Computed values

| crystal | symmetry | case | theory | remark | surface formation energy [J m⁻²] |
|---|---|---|---|---|---|
| (100)-oriented PNbS<sub>4</sub> surface | I-4 | 5.6 Å thick film | GGA-PBE | doubtful: it includes the strain energy of another functional's geometry | 0.1 |
| (110)-oriented InSb-I surface | - | 18.4 Å thick film | WC | doubtful: it includes the strain energy of another functional's geometry | 0.5 |
| (110)-oriented Au<sub>5</sub>Ag surface | C2/m | 8.2 Å thick film | EAM (force field) | - | 1.2 |
| (11-20)-oriented CdZn<sub>4</sub>Se<sub>5</sub> surface | R3m | 8.1 Å thick film | PBEsol+U | doubtful: it includes the strain energy of another functional's geometry | 0.4 |
| ZrTiO4 | C2/m | (110) surface, 3.6 Å film | PW91 | doubtful: it includes the strain energy of another functional's geometry | 0.6 |
| (010)-oriented PdNiGe<sub>2</sub> surface | Pmn2<sub>1</sub> | 11.2 Å thick film | GGA-PBE | - | 1.4 |
| Al2CTe | R3m | (11-20) surface, 5.4 Å film | r2SCAN+SOC | doubtful: it includes the strain energy of another functional's geometry | 0.7 |
| (100)-oriented ε-HfH<sub>2</sub> surface | I4/mmm | 3.5 Å thick film | optB88-vdW | - | 1.9 |